Simulation summary

Task: estimate the r²SCAN result for the PtPdOs₂Zr₂Hf₂Sb₄(100) surface [Pmm2].
Answer: surface energy per unit area 1.75 J/m^2

Task: estimate the r²SCAN result for TaO₂Br [P6/mmm] (remark: without LO-TO splitting).
Answer: highest-frequency Γ mode without LO–TO splitting 931 cm-1

Task: estimate the r²SCAN result for BaTiO3 [Cmc21].
Answer: static dielectric constant ε0 95.2
In the lab, BaTiO3 (P4mm) shows a static permittivity of 1200 (at 3 GHz).

Task: estimate the GGA-PBEsol result for Zr₂Hf₃C₂ [P3m1].
Answer: theoretical density 10.45 g/cm^3, decomposition energy ΔEd (compound minus competing phases) 42 meV/atom and Fermi-level density of states 0.46 per eV per atom